First-principles data

rev-vdW-DF2 gives Br6HfLi2 (space group P-31m, #162) a lowest optical phonon at the zone centre (negative if imaginary) of 63.38 cm⁻¹.
hybrid DFT (HSE06) predicts that NbRuCo (space group P63/mmc) has a lowest optical phonon at the zone centre (negative if imaginary) of 122.5 cm⁻¹.
DFT (PBEsol) predicts that Ag3V (space group I4/mmm, #139) (remark: not the ground state) has a lowest optical phonon at the zone centre (negative if imaginary) of 113.3 cm⁻¹.
DFT (PBEsol) gives Ti2Rh2Co2ZnAl (space group P-4m2) a lowest optical phonon at the zone centre (negative if imaginary) of 130.5 cm⁻¹.
PET-OMat-S (machine-learned potential) gives CZr4 (space group Pm-3m, #221) a lowest optical phonon at the zone centre (negative if imaginary) of 136.9 cm⁻¹.
WC gives AlB2-type VB2 (space group P6/mmm) a lowest optical phonon at the zone centre (negative if imaginary) of 478.4 cm⁻¹.
PET-OMat-S (machine-learned potential) predicts that Na3CrCl6 (space group P-31c) has a lowest optical phonon at the zone centre (negative if imaginary) of 44.52 cm⁻¹.
HSE06+D3(BJ) gives C17H10FN3O2 (space group P-1, #2) (pressurized to 4.5 GPa) (remark: doubtful: the cell isn't fully relaxed) a lowest optical phonon at the zone centre (negative if imaginary) of 42.36 cm⁻¹.
DFT (PBEsol) predicts that AsB3P2 (space group Pmm2, #25) (pressurized to 4 GPa) has a lowest optical phonon at the zone centre (negative if imaginary) of 145.9 cm⁻¹.
PET-OMAD-S (machine-learned potential) predicts that rhombohedral Lu6MoO12 (space group R-3, #148) has a lowest optical phonon at the zone centre (negative if imaginary) of 64.10 cm⁻¹.
DFT (r2SCAN) gives CrAu2 (space group Pnma) (remark: not the ground state) a lowest optical phonon at the zone centre (negative if imaginary) of 48.26 cm⁻¹.
GFN1-xTB (tight binding) gives GaB5N4P2 (space group P-6m2) a lowest optical phonon at the zone centre (negative if imaginary) of -462.1 cm⁻¹.
DFT (PBEsol) predicts that MgPb5Se2Te4 (space group P3m1, #156) has a lowest optical phonon at the zone centre (negative if imaginary) of 15.95 cm⁻¹.
MACE-MPA-0 (machine-learned potential) predicts that In2Ir (space group Fm-3m, #225) has a lowest optical phonon at the zone centre (negative if imaginary) of 126.4 cm⁻¹.
PET-MAD-S 1.6+D3(BJ) (machine-learned potential) gives Al4AsBiPSb (space group Pm, #6) a lowest optical phonon at the zone centre (negative if imaginary) of 43.14 cm⁻¹.
DFT (LDA) predicts that Co2FePd (space group P4/nmm, #129) has a lowest optical phonon at the zone centre (negative if imaginary) of 94.42 cm⁻¹.
DFT (PBEsol) predicts that Zn4NiAgGa2 (space group P4/mmm) has a lowest optical phonon at the zone centre (negative if imaginary) of -66.20 cm⁻¹.
DFT (PBEsol) gives Co3Hf (space group Pm-3m, #221) a lowest optical phonon at the zone centre (negative if imaginary) of 129.4 cm⁻¹.
MACE-MPA-0 (machine-learned potential) gives Ga3Ni2Ti3 (space group P-62m, #189) a lowest optical phonon at the zone centre (negative if imaginary) of 113.4 cm⁻¹.
MACE-MPA-0 (machine-learned potential) gives MgYRh2Sn2 (space group P-3m1) a lowest optical phonon at the zone centre (negative if imaginary) of 78.58 cm⁻¹.
PET-MAD-S 1.6 (machine-learned potential) predicts that As3Cd2CsMg2 (space group Pmmm, #47) has a lowest optical phonon at the zone centre (negative if imaginary) of 44.65 cm⁻¹.
MACE-MPA-0 (machine-learned potential) gives Ni7Pt (space group P-6m2, #187) a lowest optical phonon at the zone centre (negative if imaginary) of 101.4 cm⁻¹.
SevenNet-0 (machine-learned potential) gives C4OZr8 (space group P-4m2, #115) a lowest optical phonon at the zone centre (negative if imaginary) of 88.99 cm⁻¹.
DFT (PBEsol) gives NbMoSnC (space group P-3m1) a lowest optical phonon at the zone centre (negative if imaginary) of 64.09 cm⁻¹.